DFT results

WMoPd4 in P4/mmm | r2SCAN meta-GGA | DOS within ~0.2 eV of EF 0.753 states/eV per atom
ScZrRuGa(110) surface in No. 99, film thickness 4.6 Å | PET-OMAD-S (machine-learned potential) | surface energy per unit area 1.6 J/m2